First-principles data

galena (PbS) (Fm-3m), C on Pb's site / r²SCAN+rVV10 (remark: this charge state isn't settled) / d_NN(C–S) at q = +2 1.71 angstrom / off-centre displacement of the C atom at charge +2 1.41 angstrom
cubic Y2O3, substitutional Sc impurity at the Y site (Sc_Y), in its lowest form at each charge / DD-r²SCAN (remark: not checked against measurements) / relaxation volume at charge +1, Fermi level at the top of the valence band -5.8 Å³ / relaxation volume for q = +1, E_F at the CBM -1.1 Å³
bare Al(111), gain peak (mostly the umbrella of CH3 bonded to N) in the infrared difference spectrum (after less before, reacting groups only, field normal to the surface, 20 cm-1 line width) of the step Hf(NMe2)4 → Hf(NMe2)3* + NMe2*, 1.1 nm² cell / r²SCAN+rVV10 (remark: such values missed their lab check in r2SCAN+rVV10; the product may have lower forms) / harmonic vibrational frequency 1438 cm-1
aminated monoclinic HfO2(001), with 3.8 bridging NH2 and 3.8 bridging OH per nm², intact adsorbed AsH3, coverage 0.95 per nm² / r²SCAN on r²SCAN+rVV10 geometries (remark: the surface is metastable, as it has a lower form) / ΔE_vac relative to the adsorbate-free surface -0.22 eV
Rh(CH2CHCH2)3(g) + 3/2 CH3OH(g) → Rh(s) + 3 CH3CHCH2(g) + 3/2 HCHO(g) / ωB97M-V with measured sublimation enthalpies (remark: this method missed its lab check) / Δ_rH(298 K) -1.04 eV
gas-phase reaction Ti(NHtBu)(OMe)3 → Ti(OMe)3 + NHtBu / a collision-limit estimate on ωB97M-V//PBE0-D3(BJ) (remark: not checked against measurements) / upper bound on log10(k∞/s⁻¹) at 200 °C -13.3 / upper bound on log10(k∞/s⁻¹) at 300 °C -7.3 / upper bound on log10(k∞/s⁻¹) at 400 °C -3.2
zinc-blende CdTe (F-43m), vacancy of Te, charge 0 / r2SCAN (remark: the vacancy's electrons may be shared out unevenly) / mean Bader charge on 2 Cd atoms at 2.0 Å from the defect centre 0.36 e / mean Bader charge on 2 Cd atoms at 3.4 Å from the defect centre 0.56 e / mean Bader charge on 2 Te atoms at 4.3 Å from the defect centre -0.60 e / mean Bader charge on 4 Te atoms at 4.5 Å from the defect centre -0.60 e / mean Bader charge on 6 Te atoms at 4.7 Å from the defect centre -0.59 e
the reaction AlCl2* → AlCl* + Cl* on Al-terminated Ni2Al3(10-11) / harmonic transition-state theory on r²SCAN+rVV10//rev-vdW-DF2 (remark: the same calculation in rev-vdW-DF2 missed its lab check on barriers) / 200 °C forward rate constant, log10(k/s⁻¹) 11.5 / 300 °C forward rate constant, log10(k/s⁻¹) 11.7 / 400 °C forward rate constant, log10(k/s⁻¹) 11.8 / log10 of the reverse rate coefficient in s⁻¹ per surface site at 300 °C, for unit coverages of the reacting species 6.3
bare AlN(10-10), F atom (in F4Mo; bonded to Mo) of reacted MoF6 (split into F4Mo (on Al and N) and 2 × F (on Al)), coverage 1.08 per nm² / PBEsol ΔSCF on r²SCAN+rVV10 geometries (remark: its lab check passed, but had no case like this; other products may be lower; less sure, as electrons probably drifted into a level that the hole pulls down) / F 1s binding energy (referenced to the vacuum level of the adsorbate-free surface, calibrated to one measured line) 689.70 eV
α-cristobalite SiO2(101) with 4.9 single silanols per nm², band of the O-H stretch of weakly hydrogen-bonded OH bonded to Si (the higher in wavenumber of 2 such; 2 modes per cell) at the reacting site before the step O-SiMe3* + MoO2Cl2 → O-MoO2Cl* + SiMe3Cl (earlier: SiMe3(NMe2) binds at O-H and loses NMe2 as HNMe2), 1.6 nm² cell / r²SCAN+rVV10 (remark: such values missed their lab check in r2SCAN+rVV10) / harmonic wave number of the lowest-energy mode in the band 3742 cm-1 / ω_harm (highest mode of the band) 3760 cm-1
Ir1 O2 (#136), vacancy-mediated Fe diffusion, on Ir's site, paired with a vacancy of Ir / optB86b-vdW on r²SCAN geometries (remark: not checked against measurements; a saddle isn't fully relaxed; a lower path may be missing; activation energies built on it missed their lab check) / 3D migration barrier 3.86 eV / E_saddle,max (solute hops) − E_min (solute–vacancy pair) 2.15 eV
amorphous In-Ga-Zn oxide (In:Ga:Zn = 2:1:2), In atom (bonded to 5 O; 2.59 Å from the defect) at interstitial H (charge -1; as a hydroxyl; nearest metals In at 2.6 Å, In at 2.6 Å, Zn at 2.8 Å, In at 2.9 Å and Zn at 3.1 Å) / r2SCAN (remark: such values missed their lab check, which had only other elements; a learned potential made the glass; it may ionize in a larger cell; metals trap two of the electrons, and in HSE06 such forms are almost never as stable as charge +1) / ¹¹⁵In C_Q -240 MHz / η_Q 0.30
N1 Zr1 (#225), substitutional Fe impurity at the N site (Fe_N), rich limits set by the pure elements or spontaneous vacancies, ignoring other compounds / PBEsol on r²SCAN geometries (remark: not checked against measurements) / defect formation energy of dissolved Fe, Zr-rich chemical potentials, bulk Fe reference 2.76 eV / defect formation energy of dissolved Fe, N-rich chemical potentials, bulk Fe reference 5.73 eV
near-interface Ge vacancy in SiO2/Si0.75Ge0.25(110) (Si0.75Ge0.25 pseudomorphic to Si), 2.9 Å into the Si0.75Ge0.25 from interface 1, at a site bonded to 1 Ge + 3 Si / HSE06 (remark: one site in one model; the defect moves or rebonds away from this site; this method missed its lab check) / isotropic part of the 73Ge hyperfine tensor at the atom with the largest spin, charge state -3 -285.3 MHz
reaction SiH3Cl* → SiH2Cl* + H* on Si-terminated MnP-type RhSi(011) (axes b < a < c) precovered with 15.2 F per nm², 1.58 nm² cell / optB88-vdW//rev-vdW-DF2 (remark: the same calculation in rev-vdW-DF2 missed its lab check on clean surfaces' barriers; the layer has a lower arrangement that the search missed; the surface itself rearranges; counts from the reactant's rearranged layer; the top may be too high, as its layer is in a higher form than the reactant's; may include a further rebuilding of the surface; the layer is metastable; a lower path, on which other bonds change too, may exist; only an estimate, as no saddle converged; a reactant or product has no intact minimum; it binds differently on the clean surface) / E_TS(covered) − E_TS(clean), both relative to the gas phase 2.16 eV
W, Ni-vacancy complex (Ni_W–V_W), in the lowest form on its migration path / r2SCAN (remark: the same calculation in PBEsol missed its lab check) / isotropic elastic dipole (positive for lattice expansion) -19.2 eV